First-principles data

Within DFT-HSE06, O_i (q = 0) in La6CO5 (#12) (36 atoms per supercell, pure elements as reference) (remark: doubtful: it includes the strain energy of another functional's geometry) is found to have a defect formation energy of -4.01 eV.
A neutral In vacancy (6-fold site) in In5GaS8 (I-4) (28-atom cell, from the pure elements) was studied in DFT-HSE06 (remark: doubtful: it includes the strain energy of another functional's geometry), where its defect formation energy equals -0.70 eV.
Within SG4, C_i (q = 0) in MgY8S4 (#12) (26 atoms per supercell, pure elements as reference) (remark: doubtful: it includes the strain energy of another functional's geometry) is found to have a defect formation energy of -0.77 eV.
Within DFT (LDA), a neutral Pd-on-Br antisite in Rb2PdBr4Cl2 (I4/mmm) (36-atom cell, from the pure elements) (remark: doubtful: it includes the strain energy of another functional's geometry) is found to have a defect formation energy of 0.91 eV.